Task: estimate the DFT-r2SCAN result for tetragonal In8RhY2 (P4/mmm, No. 123).
Answer: number of electrons in occupied 4d states per Y atom 2.4, occupied Y 4d band centre relative to EF -2.33 eV, number of electrons in occupied 4d states per Rh atom 8.5, occupied Rh 4d band centre relative to EF -2.58 eV, number of electrons in occupied 5s states per In atom 1.1 and occupied In 5s band centre relative to EF -5.82 eV

Task: estimate the DFT-r2SCAN result for rhombohedral Sn2InPd4Ca (R-3m, No. 166).
Answer: number of electrons in occupied 4d states per Pd atom 9.4, occupied Pd 4d band centre relative to EF -3.27 eV, number of electrons in occupied 5s states per In atom 1.0, occupied In 5s band centre relative to EF -6.86 eV, number of electrons in occupied 5p states per In atom 2.0 and occupied In 5p band centre relative to EF -4.19 eV

Q: What does DFT-r2SCAN give for monoclinic PrSO4Cl (P21/c, No. 14)?
A: The number of electrons in occupied 2p states per O atom is 4.8 and the mean energy of the filled oxygen 2p states measured from the valence band edge is -2.96 eV.

Task: estimate the DFT-r2SCAN result for tetragonal GaNiZr4 (I422, No. 97).
Answer: number of electrons in occupied 4d states per Zr atom 3.1, occupied Zr 4d band centre relative to EF -1.38 eV, number of electrons in occupied 3d states per Ni atom 8.8, occupied Ni 3d band centre relative to EF -2.18 eV, number of electrons in occupied 4s states per Ga atom 1.2 and occupied Ga 4s band centre relative to EF -6.85 eV

Task: estimate the DFT-r2SCAN result for tetragonal AgLa4 (I4/mmm, No. 139).
Answer: number of electrons in occupied 5d states per La atom 2.3, occupied La 5d band centre relative to EF -1.00 eV, number of electrons in occupied 4f states per La atom 0.1, occupied La 4f band centre relative to EF -0.72 eV, number of electrons in occupied 4d states per Ag atom 9.7 and occupied Ag 4d band centre relative to EF -4.99 eV

Task: estimate the r2SCAN+rVV10 result for monoclinic C3HF6KO4S2 (C2/c, No. 15).
Answer: number of electrons in occupied 3p states per K atom 6.0, mean energy of the filled potassium 3p states measured from the valence band edge -11.25 eV, number of electrons in occupied 1s states per H atom 0.6, mean energy of the filled hydrogen 1s states measured from the valence band edge -6.09 eV, number of electrons in occupied 2p states per C atom 2.2 and mean energy of the filled carbon 2p states measured from the valence band edge -5.52 eV

Q: What does DFT-r2SCAN give for Mg4Sb2N (I4/mmm)?
A: The number of electrons in occupied 5s states per Sb atom is 1.8, the occupied Sb 5s band centre relative to EF is -8.93 eV, the number of electrons in occupied 5p states per Sb atom is 4.7, the occupied Sb 5p band centre relative to EF is -1.98 eV, the number of electrons in occupied 2p states per N atom is 5.0 and the occupied N 2p band centre relative to EF is -2.93 eV.

Task: estimate the r2SCAN+rVV10 result for monoclinic C8H20N2O10 (P21/c, No. 14).
Answer: number of electrons in occupied 2p states per N atom 3.9 and mean energy of the filled nitrogen 2p states measured from the valence band edge -6.76 eV

Task: estimate the DFT-r2SCAN result for cubic BeFe2W (Fm-3m, No. 225).
Answer: number of electrons in occupied 5d states per W atom 5.0, occupied W 5d band centre relative to EF -3.08 eV, number of electrons in occupied 3d states per Fe atom 6.8 and occupied Fe 3d band centre relative to EF -2.34 eV

Q: What does DFT-r2SCAN give for monoclinic Bi2Ca2O2S3 (C2/m, No. 12)?
A: The number of electrons in occupied 6s states per Bi atom is 1.8, the mean energy of the filled bismuth 6s states measured from the valence band edge is -9.51 eV, the number of electrons in occupied 6p states per Bi atom is 1.7, the mean energy of the filled bismuth 6p states measured from the valence band edge is -3.76 eV, the number of electrons in occupied 2p states per O atom is 5.2 and the mean energy of the filled oxygen 2p states measured from the valence band edge is -2.95 eV.

Q: What does DFT-r2SCAN give for tetragonal Pd2BiO4 (I41/a, No. 88)?
A: The number of electrons in occupied 2p states per O atom is 4.9 and the occupied O 2p band centre relative to EF is -4.11 eV.

Task: estimate the DFT-r2SCAN result for hexagonal Mo2Cs3O7Br (P63/mmc, No. 194).
Answer: number of electrons in occupied 5p states per Cs atom 6.0, mean energy of the filled cesium 5p states measured from the valence band edge -6.35 eV, number of electrons in occupied 4d states per Mo atom 3.5, mean energy of the filled molybdenum 4d states measured from the valence band edge -4.14 eV, number of electrons in occupied 2p states per O atom 4.8 and mean energy of the filled oxygen 2p states measured from the valence band edge -2.55 eV

Q: What does DFT-r2SCAN give for Li2TiTaIr2Ga2 (P-4m2)?
A: The number of electrons in occupied 3d states per Ti atom is 2.9, the occupied Ti 3d band centre relative to EF is -1.52 eV, the number of electrons in occupied 5d states per Ta atom is 4.0, the occupied Ta 5d band centre relative to EF is -2.32 eV, the number of electrons in occupied 5d states per Ir atom is 8.0 and the occupied Ir 5d band centre relative to EF is -3.00 eV.

Task: estimate the r2SCAN+U+rVV10 result for monoclinic PtFe2Cl8 (C2/m, No. 12).
Answer: number of electrons in occupied 3d states per Fe atom 5.9, mean energy of the filled iron 3d states measured from the valence band edge -5.79 eV, number of electrons in occupied 5d states per Pt atom 8.6, mean energy of the filled platinum 5d states measured from the valence band edge -1.62 eV, number of electrons in occupied 3p states per Cl atom 5.4 and mean energy of the filled chlorine 3p states measured from the valence band edge -2.35 eV

Q: What does DFT-r2SCAN give for orthorhombic Zn3AuCu (Cmcm, No. 63)?
A: The number of electrons in occupied 3d states per Cu atom is 9.8, the occupied Cu 3d band centre relative to EF is -3.15 eV, the number of electrons in occupied 5d states per Au atom is 9.8, the occupied Au 5d band centre relative to EF is -5.53 eV, the number of electrons in occupied 3d states per Zn atom is 10 and the occupied Zn 3d band centre relative to EF is -7.96 eV.

Task: estimate the DFT-r2SCAN result for monoclinic Ga3CuCa2 (Cm, No. 8).
Answer: number of electrons in occupied 3d states per Cu atom 9.8, occupied Cu 3d band centre relative to EF -3.06 eV, number of electrons in occupied 4s states per Ga atom 1.3, occupied Ga 4s band centre relative to EF -6.35 eV, number of electrons in occupied 4p states per Ga atom 2.7 and occupied Ga 4p band centre relative to EF -2.46 eV

Task: estimate the DFT-r2SCAN result for tetragonal In6CuBa (P4/mmm, No. 123).
Answer: number of electrons in occupied 5p states per Ba atom 5.9, occupied Ba 5p band centre relative to EF -14.17 eV, number of electrons in occupied 3d states per Cu atom 9.7, occupied Cu 3d band centre relative to EF -3.18 eV, number of electrons in occupied 5s states per In atom 1.1 and occupied In 5s band centre relative to EF -5.82 eV

Q: What does DFT-r2SCAN give for Hf2ZrCo2Si3 (Cmcm)?
A: The number of electrons in occupied 5d states per Hf atom is 3.2, the occupied Hf 5d band centre relative to EF is -2.66 eV, the number of electrons in occupied 4d states per Zr atom is 3.2, the occupied Zr 4d band centre relative to EF is -2.02 eV, the number of electrons in occupied 3d states per Co atom is 8.0 and the occupied Co 3d band centre relative to EF is -2.10 eV.

Task: estimate the DFT-r2SCAN result for tetragonal AgCu3 (P4/mmm, No. 123).
Answer: number of electrons in occupied 3d states per Cu atom 9.8, occupied Cu 3d band centre relative to EF -2.85 eV, number of electrons in occupied 4d states per Ag atom 9.8 and occupied Ag 4d band centre relative to EF -5.21 eV

Task: estimate the r2SCAN+rVV10 result for orthorhombic HgRb2Br3Cl (Immm, No. 71).
Answer: number of electrons in occupied 3p states per Cl atom 5.7 and mean energy of the filled chlorine 3p states measured from the valence band edge -2.13 eV

Q: What does DFT-r2SCAN give for tetragonal AuPt4La2P3 (P-4m2, No. 115)?
A: The number of electrons in occupied 5d states per La atom is 2.1, the occupied La 5d band centre relative to EF is -3.27 eV, the number of electrons in occupied 4f states per La atom is 0.2, the occupied La 4f band centre relative to EF is -2.28 eV, the number of electrons in occupied 5d states per Pt atom is 8.8 and the occupied Pt 5d band centre relative to EF is -3.85 eV.

Task: estimate the DFT-r2SCAN result for KBaAmO4 (I4mm).
Answer: number of electrons in occupied 3p states per K atom 5.9, mean energy of the filled potassium 3p states measured from the valence band edge -12.81 eV, number of electrons in occupied 5p states per Ba atom 5.9, mean energy of the filled barium 5p states measured from the valence band edge -11.62 eV, number of electrons in occupied 6d states per Am atom 1.6 and mean energy of the filled americium 6d states measured from the valence band edge -3.32 eV

Task: estimate the DFT-r2SCAN result for cubic AlZnAgLa (F-43m, No. 216).
Answer: number of electrons in occupied 5d states per La atom 2.8, occupied La 5d band centre relative to EF -2.60 eV, number of electrons in occupied 4f states per La atom 0.2, occupied La 4f band centre relative to EF -2.05 eV, number of electrons in occupied 4d states per Ag atom 9.7 and occupied Ag 4d band centre relative to EF -5.42 eV

Task: estimate the DFT-r2SCAN result for rhombohedral TlRbO2 (R-3m, No. 166).
Answer: number of electrons in occupied 4p states per Rb atom 5.9, mean energy of the filled rubidium 4p states measured from the valence band edge -9.91 eV, number of electrons in occupied 6s states per Tl atom 0.8, mean energy of the filled thallium 6s states measured from the valence band edge -4.68 eV, number of electrons in occupied 6p states per Tl atom 0.8 and mean energy of the filled thallium 6p states measured from the valence band edge -2.20 eV

Q: What does DFT-r2SCAN give for orthorhombic GaPt2La (Pnma, No. 62)?
A: The number of electrons in occupied 4s states per Ga atom is 1.2, the occupied Ga 4s band centre relative to EF is -7.10 eV, the number of electrons in occupied 4p states per Ga atom is 2.2 and the occupied Ga 4p band centre relative to EF is -3.40 eV.

Q: What does DFT-r2SCAN give for monoclinic NbZrO4 (C2/m, No. 12)?
A: The number of electrons in occupied 4d states per Zr atom is 1.8, the mean energy of the filled zirconium 4d states measured from the valence band edge is -5.68 eV, the number of electrons in occupied 4d states per Nb atom is 2.8, the mean energy of the filled niobium 4d states measured from the valence band edge is -4.86 eV, the number of electrons in occupied 2p states per O atom is 4.9 and the mean energy of the filled oxygen 2p states measured from the valence band edge is -5.03 eV.

Q: What does DFT-r2SCAN give for rhombohedral Cr8MnZn3Se16 (R3m, No. 160)?
A: The number of electrons in occupied 3d states per Zn atom is 10, the mean energy of the filled zinc 3d states measured from the valence band edge is -7.09 eV, the number of electrons in occupied 3d states per Mn atom is 5.3, the mean energy of the filled manganese 3d states measured from the valence band edge is -3.29 eV, the number of electrons in occupied 3d states per Cr atom is 4.7 and the mean energy of the filled chromium 3d states measured from the valence band edge is -2.28 eV.

Task: estimate the DFT-r2SCAN result for orthorhombic ZrO2 (Pnma, No. 62).
Answer: number of electrons in occupied 4d states per Zr atom 1.7, mean energy of the filled zirconium 4d states measured from the valence band edge -3.09 eV, number of electrons in occupied 2p states per O atom 4.9 and mean energy of the filled oxygen 2p states measured from the valence band edge -2.11 eV

Task: estimate the r2SCAN+rVV10 result for Ba12Pt2Bi5 (C2/m).
Answer: number of electrons in occupied 6p states per Bi atom 4.9 and occupied Bi 6p band centre relative to EF -1.86 eV

Q: What does DFT-r2SCAN give for monoclinic Ga2In5Mg12 (C2/m, No. 12)?
A: The number of electrons in occupied 4p states per Ga atom is 3.4 and the occupied Ga 4p band centre relative to EF is -2.43 eV.

Task: estimate the DFT-r2SCAN result for YCu2Ga5 (Immm).
Answer: number of electrons in occupied 4p states per Ga atom 2.3 and occupied Ga 4p band centre relative to EF -4.27 eV

Task: estimate the DFT-r2SCAN result for monoclinic TaSnF7 (P21/m, No. 11).
Answer: number of electrons in occupied 2p states per F atom 5.5 and mean energy of the filled fluorine 2p states measured from the valence band edge -3.52 eV